Simulation summary

CrW4Ta3 (P4/mmm), Mo dopant on a W site (Mo_W) (14-fold site), 1 in every 16 substituted by optB88-vdW (remark: doubtful: it includes the strain energy of another functional's geometry) => substitution energy -0.05 eV
NbTaHf2Ge2 (Immm), Zr dopant on a Hf site (Zr_Hf), 1 in every 10 substituted by HSE06 (remark: doubtful: it includes the strain energy of another functional's geometry) => substitution energy -0.28 eV
RuPt2NiAl4 (I4/mmm), Ag substituting for Ni, 1 in 4 by LDA (remark: doubtful: it includes the strain energy of another functional's geometry) => substitution energy 1.11 eV
Pt2Ge (P31m), Nb dopant on a Pt site (Nb_Pt) (11-fold site), 1 in every 18 substituted by HSE06 (remark: doubtful: it includes the strain energy of another functional's geometry) => substitution energy 0.50 eV
Al6IrLa (P4/mmm), Ge dopant on an Al site (Ge_Al) (9-fold site), 1 in every 24 substituted by HSE06 => substitution energy 0.47 eV
AgPt3Sc4 (R-3m), Ti dopant on a Sc site (Ti_Sc) (8-fold site), 1 in every 16 substituted by PBEsol => substitution energy 0.84 eV
TiPbO3 (C2/c), Sb dopant on a Pb site (Sb_Pb) (site 2 of 2), 1 in every 8 substituted by PET-OMAD-S (machine-learned potential) => substitution energy 0.26 eV
ordered Sr0.125Ca0.875 (Fm-3m), La dopant on a Sr site (La_Sr), 1 in every 4 substituted by r2SCAN-L (remark: doubtful: it includes the strain energy of another functional's geometry) => substitution energy 0.21 eV
AlCoIrTi (F-43m), Ru dopant on an Ir site (Ru_Ir), 1 in every 8 substituted by PBEsol => substitution energy 0.36 eV
In4Co2La3 (P3), Zn dopant on an In site (Zn_In) (next to 3 In and 6 La), 1 in every 12 substituted by SevenNet-0 (machine-learned potential) (remark: doubtful: it relaxed to a cell whose proportions differ from the given one's by over 8%) => substitution energy -0.09 eV
CsNaSb (I4/mmm), Bi substituting for Sb, 1 in 10 by PET-MAD-S 1.6 (machine-learned potential) => substitution energy 0.19 eV
ZnC (P-3m1), B substituting for C, 1 in 18 by LDA (remark: doubtful: it includes the strain energy of another functional's geometry) => substitution energy -0.07 eV